Calculated properties

| formula | theory | q(Ru) (Hirshfeld, reactant 1) [e] | second reactant's reacting O–H bond length [angstrom] | Mayer bond order (MBO) of the reactive O–H bond in the second reactant | Hirshfeld charge at the O center of the second reactant [e] |
|---|---|---|---|---|---|
| gas-phase oxidative addition Ru(CH3)Cp(CO) + H2O → RuH(CH3)Cp(OH)(CO) | ωB97X-D3(BJ) | 0.32 | 0.96 | 1.00 | -0.33 |